Computed values

Compound & Space group & System & Theory & Remark & Result \\
\hline
NiPtCo$_{4}$Fe$_{6}$ & P4mm & aluminum-on-cobalt substitution (site 3 of 4), with 25% aluminum & DFT (r2SCAN) & - & near-Fermi-level density of states (DOS, window half-width ≈ 0.4 eV) 0.603 states/eV per atom; spin polarisation near the Fermi level -52.67 %; total spin moment m$_{s}$ of the cell 23.67 μB; largest local magnetic moment (spin contribution) 3.236 μB \\
NiPt$_{2}$ (001) surface & I4$_{1}$/amd & film thickness 17.1 Å & r2SCAN+rVV10 & - & net magnetic moment μ 0.56 Bohr magnetons per atom \\
Sn$_{3}$In$_{8}$ (100) surface & C2/m & film thickness 15.3 Å & DFT (r2SCAN) & doubtful: the cells may differ in a second way, such as a distortion that only some of them made, so their differences needn't come from the stated change & near-Fermi-level density of states (DOS, window half-width ≈ 0.2 eV) 0.378 states/eV per atom \\
Cu$_{2}$LaP$_{2}$ (100) surface & I4/mmm & film thickness 7.7 Å & hybrid DFT (HSE06) & - & calculated energy band gap 0.00 eV \\